| Compound | Space group | Case | Method | Remark | Result |
|---|---|---|---|---|---|
| a shorted capacitor of wurtzite Al0.67Sc0.33N (0001) between Si-ended CoSi2(111) electrodes | - | 8 cation planes thick, ordered alloy with zigzag chains of the rarer cation, fluorite-type CoSi2 strained to fit the film, abrupt single-domain model | r2SCAN+rVV10 | the same calculation in HSE06 missed its lab check; an electrode reconstructed | EC − EF at the interface that the polarisation points away from 0.98 eV; electron Schottky barrier height with polarization pointing toward the interface 1.15 eV; φBp at the interface where P points from the electrode into the film 2.34 eV; p-type Schottky barrier with polarisation pointing towards the interface 2.17 eV |
| clean (0001) facet of Ru | - | MoCl5 adsorbed on a full inhibitor layer of acetic acid (bound by AcOH → C2H3O2* + ½ H2; 7.6 per nm²), 1.57 nm² cell | rev-vdW-DF2//r2SCAN+rVV10 | not checked against measurements; the adsorbed precursor is ionized, so this holds only at about one per cell | molecular E_ads, negative for exothermic adsorption -1.35 eV |
| (112) facet of tetragonal MoSi2, Si-terminated, with adsorbed CN | - | 1.24 nm² cell | rev-vdW-DF2 | the surface itself rearranges; lies above a mixture of thinner and denser layers in rev-vdW-DF2; may be far too high, as forms that rebuild the surface were set aside | work function of the adsorbate-covered surface at 12.9 per nm² 7.66 eV; mean Bader partial charge summed over each adsorbate, at 12.9 adsorbates per square nanometer -1.38 e |
| α-Al2O3 | No. 167 | C-for-O substitution, charge 0, spin 1, about C2 symmetry, nucleus: C with 4 Al at 1.94 to 2.09 Å, part of the defect and with the most spin | PBEsol on HSE06 geometries | - | carbon-13 contact hyperfine coupling 27.8 MHz; ¹³C anisotropic hyperfine parameter b (A∥ = a + 2b) -32.3 MHz; net unpaired spin inside the atomic Voronoi polyhedron 1.352 electrons |